[r²SCAN+U] V4MgO10 (P-1, No. 2): density = 3.54 g/cm³, energy above competing phases = 20 meV/atom
[r²SCAN] SnMn3Ge2 (P6/mmm, No. 191): density = 6.94 g/cm³, energy above competing phases = 82 meV/atom, cohesive energy = 3.52 eV/atom, states at Fermi level = 0.44 per eV per atom
[r²SCAN] BiGdO3 (Pnma, No. 62): density = 8.83 g/cm³, energy above competing phases = 66 meV/atom, cohesive energy = 5.43 eV/atom
[r²SCAN+U] FeLa3O6 (Cmc21, No. 36): density = 5.94 g/cm³, energy above competing phases = 10 meV/atom
[r²SCAN] MoTiN2 (P63/mmc, No. 194): density = 7.33 g/cm³, energy above competing phases = 202 meV/atom, cohesive energy = 6.01 eV/atom, states at Fermi level = 0.69 per eV per atom
[r²SCAN] SrTiB2O6 (R-3, No. 148): density = 3.73 g/cm³, energy above competing phases = 8 meV/atom, cohesive energy = 6.64 eV/atom
[r²SCAN] ordered Mg0.5Zn0.5O (P3m1, No. 156): density = 4.28 g/cm³, energy above competing phases = 53 meV/atom, cohesive energy = 4.47 eV/atom
[r²SCAN+rVV10] SnZnSbP (Cc, No. 9): density = 5.31 g/cm³, energy above competing phases = 24 meV/atom, cohesive energy = 3.02 eV/atom
[r²SCAN] Mn4SmNdGe4 (P4/mmm, No. 123): density = 7.11 g/cm³, energy above competing phases = -1 meV/atom, states at Fermi level = 0.46 per eV per atom
[r²SCAN] Sc5GeS5 (C2/m, No. 12): density = 3.48 g/cm³, energy above competing phases = 6 meV/atom, cohesive energy = 5.50 eV/atom, states at Fermi level = 0.21 per eV per atom
[r²SCAN+U] Mn2Ca3Ge3O12 (I41/a, No. 88): density = 4.53 g/cm³, energy above competing phases = -32 meV/atom; vs experiment: Mn2Ca3Ge3O12 (garnet, Ia-3d): density 4.54 g/cm³ (X-ray density)
[r²SCAN] NbTi5C3 (C2/m, No. 12): density = 5.05 g/cm³, energy above competing phases = 50 meV/atom, cohesive energy = 6.56 eV/atom, states at Fermi level = 0.48 per eV per atom
[r²SCAN+rVV10] Cr2MgS4 (Fd-3m, No. 227): density = 3.26 g/cm³, energy above competing phases = -12 meV/atom, cohesive energy = 4.34 eV/atom
[optB86b-vdW] BaSbAs2 (C2/m, No. 12): density = 5.78 g/cm³, energy above competing phases = -9 meV/atom, states at Fermi level = 0.11 per eV per atom
[r²SCAN] A15 RhNb3: density = 9.29 g/cm³, energy above competing phases = -28 meV/atom, cohesive energy = 6.50 eV/atom, states at Fermi level = 0.56 per eV per atom
[r²SCAN+U] Ni4SrO8 (R-3m, No. 166): density = 4.50 g/cm³, energy above competing phases = 30 meV/atom